crystal & system & method & remark & result & experiment \\
\hline
zinc-blende boron phosphide & Mo_i center & DD-RSH-CAM & a lower state may be missing; less sure for a partly filled d or f shell; this method missed its lab check & E(+/0) - E_VBM 0.71 eV; E_CBM - E(+/0) 1.24 eV & - \\
polar orthorhombic HfO2 (space group 29) with cation-site Y at 6.25% and compensating O vacancies on 1.56% of the O sublattice & film orientation (001), -1% biaxial strain, Hf30Y2O63 simulation cell, one quasi-random structure & r²SCAN+rVV10 & - & mean q_B(Y) 2.23 e; mean q_B(Hf) 2.72 e; mean q_B(O) -1.37 e & - \\
Ba_i in CDO (SiCOH), CH3/Si = 2/3 & charge state +2, E_F at midgap, averaged over the lowest-energy site of each cell & HSE06 on r²SCAN geometries & not checked against measurements; the glass is a bond-switching model & dissolution energy with respect to a free Ba atom -3.86 eV & - \\
amorphous SiOCN with 11 at.% H (Si40O40N18C10H14 model) & one HCl molecule & transition-state theory on PBE0-D3(BJ) on r²SCAN+rVV10 geometries & not checked against measurements; the glass is a bond-switching model; may hold only below about 10^3 Pa; for the intact gas, which may also react with the glass; uncertain by an order of magnitude or more; a real film may be far more permeable & base-10 logarithm of the dilute-gas permeability P in mol/(m s Pa) at 25 °C, median across 5 cells -32.7 & - \\
gaseous BeBr & name: beryllium monobromide & CCSD(T)//ωB97X-D3(BJ) & not checked against measurements & ionisation energy (vertical) 8.62 eV; adiabatic ionisation energy 8.52 eV; electron affinity (vertical) 1.21 eV; adiabatic electron affinity 1.33 eV; E(neutral) − E(anion) at the anion's equilibrium geometry 1.55 eV & - \\
the reaction Ti(NH3)Br4* → Ti(NH2)Br4* + H* on N/Ti-terminated TiN(100) & - & RPBE//rev-vdW-DF2 & this method puts whole depositions too far uphill & energy of reaction with all species adsorbed separately 0.80 eV & - \\
In-Ga-Zn oxide (amorphous, 5:1:3 metal atomic ratio) & Zn atom (neighbours O at 1.89, 2.03 and 2.24 Å; nearest metal Zn at 2.93 Å; 1.79 Å from the defect) with the most spin in its sphere at an O vacancy (charge +1; the missing O was bonded to 3 In and 1 Zn; nearest metals Zn at 1.8 Å, In at 2.2 Å, In at 2.3 Å, In at 2.5 Å and In at 3.6 Å) & LAK on r²SCAN geometries & not checked against measurements; a learned potential made the glass; it may ionize in a larger cell; the isotropic part lacks core polarization; this form is never the stable one in HSE06 & Fermi contact term a_iso for ⁶⁷Zn 401 MHz; smallest-magnitude principal value of the ⁶⁷Zn hyperfine tensor 391 MHz; principal ⁶⁷Zn hyperfine coupling constant of intermediate magnitude 393 MHz; zinc-67 principal hyperfine parameter A of largest magnitude 419 MHz & - \\
cubic aluminum arsenide & Au_i center & DD-RSH-CAM & a lower state may be missing; spin-orbit coupling matters here, and is left out; less sure for a partly filled d or f shell; a charge may not be stable; this method missed its lab check & E(+/0) - E_VBM 1.72 eV; E_CBM - E(+/0) 0.51 eV; E(0/−) - E_VBM 1.83 eV; E_CBM - E(0/−) 0.40 eV & - \\
body-centered cubic tungsten & - & r²SCAN + spin-orbit coupling & not checked against measurements & electron-phonon coupling strength λ 0.227; transport lambda from the Eliashberg transport spectral function, 2∫α²_trF(ω)/ω dω 0.229; ω_log 19.4 meV & electron–phonon coupling constant 0.26 (femtosecond pump-probe reflectivity) \\
silanol-terminated SiO2 (α-cristobalite, (101) face) with 4.9 single ≡Si–OH sites per nm² & C atom (in C3H10N, which has no bond to the surface; bonded to 3 H and C) of reacted HNEtMe (turned into C3H10N (with H from the slab, with no bond to the surface)), coverage 0.61 × 10¹⁴ cm⁻² & PBEsol ΔSCF on r²SCAN+rVV10 geometries & its lab check passed, but had no case like this; other products may be lower & C 1s core ionization energy (relative to the vacuum level of the surface with no adsorbate, calibrated using one experimental peak) 290.97 eV & - \\
surface reaction MoCl5* + B* ⟶ MoCl4* + BCl* on the Mo(321) slab & - & harmonic transition-state theory on optB88-vdW//rev-vdW-DF2 & the same calculation in rev-vdW-DF2 missed its lab check on barriers; the barrier may be far too high, as the path may not begin at the reactant's lowest pose; further bonds break past the saddle & 200 °C forward rate constant per site at unit coverages, log10(k/s⁻¹) 0.1; 300 °C forward rate constant per site at unit coverages, log10(k/s⁻¹) 2.3; 400 °C forward rate constant per site at unit coverages, log10(k/s⁻¹) 3.8; log10(k_rev/s⁻¹) at 300 °C, per site at unit coverages -2.4 & - \\
Si(100)-(2×1), with one H on each dimer atom & etch step F2(g) → 2 F (together on a further Si), with the surface's Si-Si and Si-H parted (the first reaction of F2 near the Si-Si dimer bond of (*Si)2(*SiH)SiF), 1.18 nm² cell & r²SCAN+rVV10 & not checked against measurements & E_ads of the reactant prior to reaction (more negative = stronger binding) -0.14 eV & - \\
one H sitting in an O vacancy of amorphous Ga-Zn oxide having Ga:Zn = 2:1 & Ga–H–Ga bridge in charge state +1, bonds of 1.59 and 1.99 Å, min. H···O separation 2.59 Å & r²SCAN & a learned potential made the glass; this method's wavenumbers just missed their lab check & highest hydrogen mode frequency, harmonic 1798 cm^-1; net Bader charge of H -0.42 e & - \\
asymmetric 21.8° grain boundary (1 -5 3)/(1 -17 5) (Σ21) in fcc Rh & - & RPBE & not checked against measurements & specific grain boundary energy 1.25 J/m^2 & - \\
amorphous form of InGaZnO4 & without defects & LAK on r²SCAN geometries & such values missed their lab check, which had only other elements; a learned potential made the glass & mean absolute C_Q(¹¹⁵In), avg. of 8 quenched samples 198 MHz; ¹¹⁵In ⟨abs(C_Q)⟩ (min over 8 quenched cells) 183 MHz; largest site-averaged ¹¹⁵In C_Q magnitude among 8 quenched models 226 MHz; scatter (1σ) of the mean size of the quadrupole coupling C_Q of ¹¹⁵In (over 8 quenched samples) 15 MHz & - \\
aqueous conversion of [CoCl(H2O)5]⁺ (octahedral, quartet) to [CoCl(H2O)4]⁺ (trigonal bipyramidal, quartet) & reaction balanced with liquid water & r²SCAN-D4/SMD//B3LYP-D4 with no outer waters & not checked against measurements & standard Gibbs free energy change at 25 °C 13.1 kJ mol⁻¹ & - \\
gas-phase reaction Ru(EtCp)(dmpd) + C6H5OH → Ru(OC6H5)(EtCp) + Hdmpd & second reactant: a molecular model of a phenolic hydroxyl; surface modeled: an oxidised carbon mask, or a resist; Hdmpd: 2,4-dimethyl-1,3-pentadiene, dmpd: 2,4-dimethylpentadienyl & ωB97M-V//ωB97X-D3(BJ) & - & Eckart tunneling correction factor for the highest transition state at 100 °C 1; Eckart tunneling correction factor for the highest transition state at 200 °C 1; Eckart tunneling correction factor for the highest transition state at 300 °C 1; Eckart tunneling correction factor for the highest transition state at 400 °C 1 & - \\
wet-etch step in which aqueous HF2⁻ breaks the Si-O bond of the SiO2 cluster model Si(OSiH3)2(OH)-OSiH3 & with 3 extra explicit water molecules and 1 M etchant, via an associative route & PBE0-D3(BJ)/SMD//B3LYP-D4 & this method missed its lab check; the change with temperature is unreliable & log10 of the per-bond transition state theory rate in s⁻¹ at 80 °C in 1 M etchant 3.3 & - \\
isolated system of one neutral titanium atom and one neutral zirconium atom & lowest-energy electronic solution found, vs. two non-interacting atoms & scalar-relativistic PBE0 & not checked against measurements & interaction potential at an internuclear distance of 1.2 Å 43.65 eV; interaction potential at an internuclear distance of 1.3 Å 25.96 eV; interaction potential at an internuclear distance of 1.4 Å 14.61 eV; interaction potential at an internuclear distance of 1.5 Å 7.455 eV; interaction potential at an internuclear distance of 1.6 Å 3.126 eV; interaction potential at an internuclear distance of 1.8 Å -0.882 eV & - \\
free-standing (001) slab of tetragonal (P42/nmc) HfO2 with 8 cation layers & clean slab, indexed to a 3.6 × 3.6 × 5.2 Å bulk cell & r²SCAN on r²SCAN+rVV10 geometries & not checked against measurements & specific surface energy (mean of both faces) 1.5 J/m^2; energy difference E − E_m (m: bulk monoclinic P21/c phase) 442.3 meV per cation; energy of the parent bulk crystal relative to the bulk monoclinic (P21/c) phase 147.5 meV per cation; abs(E_vac(top face) − E_vac(bottom face)) 0.00 eV & - \\
Zn/Ta co-substituted GaN in the layered hexagonal phase, kept flat, with cation-site fractions of 8.33% and 4.17%, respectively & zero external stress, random alloy modelled by one Ga42Zn4Ta2N48 SQS & LDA & not checked against measurements & lattice parameter a 3.292 angstrom; cell length c 4.694 angstrom & - \\
gas-phase dissociative electron attachment e⁻ + HfCl3(SMe) → HfCl3 + SMe⁻ & - & B2GP-PLYP-D3(BJ)//ωB97X-D3(BJ) & not checked against measurements & thermochemical threshold E_th(0 K) 2.23 eV & - \\
Al–N(CH3)2 bond cleavage in Al(N(CH3)2)2F* giving Al(N(CH3)2)F* + N(CH3)2* on the Al termination of Al3Ta(110) & - & r²SCAN+rVV10//rev-vdW-DF2 & this method puts whole depositions too far uphill & energy of reaction with all species adsorbed separately 0.58 eV & - \\
wurtzite Al0.83Sc0.17N with O on 6.25% of the anion sites and compensating vacancies on 2.08% of the cation sites & stress-free, one quasi-random Al39Sc8N45O3 cell & LDA & - & √(C_33^D/ρ) 9.43 km s⁻¹ & - \\